## amorphous oxide of Ga and Zn in the atomic ratio 2:1, O atom (of a hydroxyl; neighbours Ga at 1.88 Å (which has 4 O), Ga at 1.88 Å (4 O); H at 1.015 Å; 1.01 Å from the defect) at interstitial H (charge +1; as a hydroxyl; nearest metals Ga at 2.4 Å, Ga at 2.6 Å, Zn at 2.6 Å, Ga at 2.6 Å and Zn at 3.2 Å)
r2SCAN ΔSCF results
remark: a learned potential made the glass; without the cell's charged background, about 0.2 eV higher per unit of positive charge
XPS chemical shift ΔE$_{b}$ of the O 1s level relative to its mean in the defect-free film: 1.47 eV

## α-quartz SiO$_{2}$, N–Li defect pair (N$_{\mathrm{O}}$–Li$_{\mathrm{i}}$), net spin 1 μB at charge -1 and 0 μB at charge -2, in a metastable form at charge -2
DFT-r2SCAN results
remark: one charge is never the lowest (negative U); the pair isn't bound at some charges; this method missed its lab check
(−/2−) CTL above the VBM: 6.34 eV
(−/2−) CTL below the CBM: 0.27 eV

## bare β-Si3N4(0001), C atom (bonded to 3 H and N; C-N 1.50 Å) of intact adsorbed Sn(NMe2)4, coverage 0.67 per nm²
PBEsol ΔSCF on r2SCAN+rVV10 geometries results
remark: its lab check passed, but had no case like this; the surface is metastable, as it has a lower form
C 1s core-level binding energy (CLBE, from the surface's pre-adsorption vacuum level, aligned to one measured peak): 290.54 eV

## amorphous In-Ga-Zn oxide (In:Ga:Zn = 5:1:3), O atom (bonded to 1 In and 2 Ga; 3.24 Å from the defect) at an O vacancy (charge 0; the missing O was bonded to 2 In, 1 Ga and 1 Zn; nearest metals In at 1.7 Å, In at 1.9 Å, Zn at 2.6 Å, Ga at 3.2 Å and Ga at 3.3 Å)
HSE06 on r2SCAN geometries results
remark: such values missed their lab check; a learned potential made the glass
¹⁷O NMR quadrupolar coupling parameter C_Q: 5.16 MHz

## a-SiO$_{2}$/a-InGaZnO$_{4}$ stack, O vacancy with added H (charge +3; 3.0 Å into the amorphous InGaZnO4 from the interface; nearest its centre are H at 0.0 Å, O at 1.0 Å and Zn at 2.4 Å) in a stack
PBEsol on HSE06 geometries results
remark: atoms' shifts narrowly missed their lab check; one small model of the interface; includes a wider rearrangement of the stack; an unsure alignment; atoms move off their sites; the passivant doesn't stay bonded at the defect
defect-induced initial-state ΔE$_{B}$(Ga 2p) for one atom at a distance of 3.4 Å from the defect center: -0.17 eV
defect-induced initial-state ΔE$_{B}$(O 1s) for one atom at a distance of 3.4 Å from the defect center: -0.48 eV
defect-induced initial-state ΔE$_{B}$(O 1s) for one atom at a distance of 3.7 Å from the defect center: 0.51 eV
defect-induced initial-state ΔE$_{B}$(In 3d) for one atom at a distance of 3.8 Å from the defect center: 0.09 eV

## the reaction SiHCl3* → SiHCl2* + Cl* on Si-terminated IrSi(011) (axes b < a < c) precovered with 19.1 Ir per nm², 1.57 nm² cell
RPBE//rev-vdW-DF2 results
remark: the surface itself rearranges; the clean surface's value is doubtful; the saddle is mainly another motion than the bond's breaking; it binds differently on the clean surface
E$_{TS}$(covered) − E$_{TS}$(clean), both relative to the gas phase: 0.31 eV

## grain-boundary diffusion of F along the (10$\bar{1}$1)[1$\bar{2}$10] symmetric tilt boundary of hcp Ru
DFT-PBEsol results
remark: the same calculation in r2SCAN missed its lab check
[1$\bar{2}$10] diffusion activation energy, migration plus any defect formation: 1.23 eV
[10$\bar{1}$$\bar{2}$] diffusion activation energy, migration plus any defect formation: 2.50 eV
activation energy in the easiest direction minus the bulk value: -0.70 eV
minimum Q$_{gb}$ plus segregation energy, relative to lattice diffusion: -1.42 eV

## β-Ga$_{2}$O$_{3}$ (C2/m) containing Nb_Ga defects at 6.3×10²⁰ cm⁻³ (1.67% of all Ga sites), periodic array of neutral dopants, site beside 6 O, at the undoped r2SCAN lattice, site symmetry m, no spin-orbit coupling
TASK on r2SCAN geometries results
remark: the same calculation in HSE06 missed its lab check; dopant states pin the Fermi level, so the carrier count is an estimate
a-axis optical mass m*$_{opt}$ (undoped host, rigid bands, same electron concentration): 0.376 m_e
optical effective mass along b of the undoped host in the rigid-band approximation at the same electron concentration: 0.364 m_e
Drude optical mass along a × b for the undoped host bands rigidly filled with the same number of conduction electrons: 0.355 m_e

## Ga in place of one Ti atom 2.2 Å below the TiN(100) surface
rev-vdW-DF2 results
height of Ga relative to the top atomic plane of the clean surface: -2.16 Å
Δr(Ga) relative to the lattice site: 0.04 Å
minimum Ga–N interatomic distance: 2.09 Å
Bader effective charge of Ga: 1.59 e
greatest distance moved by a host atom: 0.04 Å

## clean Ge(001)-(2×1) apart from the reaction site, reaction H* + Br* → HBr(g) (recombinative desorption) at neighbouring atoms of two dimers in one row (Ge-H and Sn-Br), 2.56 nm² cell
HSE06-D3(BJ)//r2SCAN+rVV10 results
remark: not checked against measurements
reaction energy ΔE$_{r}$ to the isolated products: 1.84 eV

## NiCl$_{2}$(gas) + HCHO(gas) → Ni(solid) + CO(gas) + 2 HCl(gas)
r2SCAN+rVV10//rev-vdW-DF2 results
remark: this method missed its lab check, putting depositions too far uphill
ZPE-uncorrected reaction energy (electronic energies only): -0.61 eV
Δ$_{r}$G at 200 °C, p$_{i}$ = 1 bar for every gas: -1.24 eV
Δ$_{r}$G at 300 °C, p$_{i}$ = 1 bar for every gas: -1.34 eV
Δ$_{r}$G at 400 °C, p$_{i}$ = 1 bar for every gas: -1.44 eV

## a-InGaZnO (In:Ga:Zn = 1:2:1), Ga atom (neighbours O at 1.82, 1.87 and 1.89 Å; H at 1.58 Å; nearest metal Zn at 2.86 Å; 1.58 Å from the defect) at an O vacancy with one H 2.0 Å away (charge 0; as H on metal; the missing O was bonded to 2 Ga and 1 Zn; the metals nearest to the vacant site are Ga at 1.6 Å, Zn at 2.1 Å, Ga at 2.3 Å, Ga at 3.1 Å and Zn at 3.1 Å)
LAK on r2SCAN geometries results
remark: a learned potential made the glass; this form is never the stable one in HSE06
s-like net spin within the atom's PAW radius: 0.003 electrons
p-orbital spin population in the atom's PAW sphere: 0.009 electrons
l = 2 spin population in the atom's PAW augmentation sphere: 0.001 electrons

## reaction Cu(hfac)(vtms)* → Cu(vtms)* + hfac* on Al-terminated θ-CuAl2(001) precovered with 1.6 hfac per nm², 1.83 nm² cell, hfac: hexafluoroacetylacetonate, vtms: vinyltrimethylsilane, SiC5H12
harmonic transition-state theory on r2SCAN+rVV10//rev-vdW-DF2 results
remark: the same calculation in rev-vdW-DF2 missed its lab check on clean surfaces' barriers; the surface itself rearranges; the layer rearranges into a higher form than its reference, and a lower one may exist; may be too fast, as any rise to the separated fragments isn't counted
log₁₀ of the forward rate constant k$_{f}$ (s⁻¹) at 200 °C: 1.4
log₁₀ of the forward rate constant k$_{f}$ (s⁻¹) at 300 °C: 3.5
log₁₀ of the forward rate constant k$_{f}$ (s⁻¹) at 400 °C: 4.9

## Mo(110) with no preadsorbed species, band of the C-C stretch of CH3 bonded to C (mixed with the rock of CH3 bonded to C; O-C stretch of CH bonded to two C and O; the lower in wavenumber of 2 such; one mode per cell) at the reacting site after the step AlMe2(OiPr) → AlMe(OiPr)* + Me*, 1.1 nm² cell
r2SCAN+rVV10 results
remark: the product may have lower forms
average interatomic distance in the bonds that stretch: 1.510 Å
bond-parallel Cartesian force constant k$_{∥}$ between the two bonded atoms: 19.0 eV/Å²
contribution of the assigned motion to the band: 36 %

## zinc-blende CdTe in F-43m, As on Te's site next to As on Te's site, charge +2, atom: As with 1 As at 2.45 Å, 2 Cd at 2.63 to 2.86 Å and 1 Te at 2.71 Å, part of the defect
PBEsol ΔSCF on r2SCAN geometries results
remark: such values missed their lab check; less sure, as charge may have moved towards the hole
As 3d XPS chemical shift vs. As on the Te site (q = -1): 1.94 eV

## Hf$_{0.5}$Zr$_{0.5}$O$_{2}$:Ti (Pca2₁, Ti on 12.5% of cation sites), (001) film at -2% biaxial strain, one quasi-random Hf14Zr14Ti4O64 cell
DFT (LDA) results
remark: not checked against measurements
ε$_{r}$^S (static, mean): 24.0
clamped out-of-plane dielectric constant of the film (static): 24.7
mean high-frequency relative permittivity: 5.64
ε$_{aa}$(0) at fixed strain, a being the long axis: 21.4
low-frequency dielectric constant along [010], clamped cell: 25.9
clamped static relative permittivity along the polar axis c: 24.7